DFT results

reaction Rh(MeCp)(chd)* → Rh(cyclo[C(CH2)CHCHCHCH])(chd)* + H* on Rh(111) precovered with 7.6 CO per nm², 1.57 nm² cell, chd: 1,3-cyclohexadiene by harmonic transition-state theory on rev-vdW-DF2 (remark: this method missed its lab check on clean surfaces' barriers; may be too fast, as any rise to the separated fragments isn't counted) -> log10 of the forward rate constant in s⁻¹ (200 °C) 10.2, log10 of the forward rate constant in s⁻¹ (300 °C) 10.6, log10 of the forward rate constant in s⁻¹ (400 °C) 11.0
surface reaction H2O(ads) + Br(ads) → HBr(ads) + OH(ads) on Mo(321) bearing 6.3 preadsorbed Br per nm², 1.11 nm² cell by harmonic transition-state theory on rev-vdW-DF2 (remark: this method missed its lab check on clean surfaces' barriers; the saddle has no imaginary mode on a rigid slab; the saddle is mainly another motion than the bond's breaking) -> log10 of the forward rate constant in s⁻¹ (200 °C, per site at unit coverages) 4.3, log10 of the forward rate constant in s⁻¹ (300 °C, per site at unit coverages) 5.7, log10 of the forward rate constant in s⁻¹ (400 °C, per site at unit coverages) 6.8, log10 of the backward rate constant in s⁻¹ (300 °C, per site at unit coverages) 9.4
reaction Ru(EtCp)(dmpd)* → Ru(dmpd)* + (EtCp)* on Ru(10-15) precovered with 1.2 (EtCp) per nm², 1.69 nm² cell, dmpd: 2,4-dimethylpentadienyl by harmonic transition-state theory on rev-vdW-DF2 (remark: this method missed its lab check on clean surfaces' barriers; the barrier may be far too high, as the path may not begin at the reactant's lowest pose; the saddle is mainly another motion than the bond's breaking; may be too fast, as any rise to the separated fragments isn't counted) -> log10 of the forward rate constant in s⁻¹ (200 °C) 2.1, log10 of the forward rate constant in s⁻¹ (300 °C) 3.7, log10 of the forward rate constant in s⁻¹ (400 °C) 4.8, log10 of the reaction probability per collision from the gas (300 °C, if the layer doesn't block it) 0.0
the reaction Ni(CH2CHCH2)(Cp)* → Ni(CH2CHCH)(Cp)* + H* on Ni/Si-terminated NiSi(111) precovered with 1.7 CH2CHCH2 per nm², 1.16 nm² cell by harmonic transition-state theory on rev-vdW-DF2 (remark: this method missed its lab check on clean surfaces' barriers; may be too fast, as any rise to the separated fragments isn't counted) -> log10 of the forward rate constant in s⁻¹ (200 °C) 2.8, log10 of the forward rate constant in s⁻¹ (300 °C) 4.7, log10 of the forward rate constant in s⁻¹ (400 °C) 6.0, log10 of the reaction probability per collision from the gas (300 °C, if the layer doesn't block it) 0.0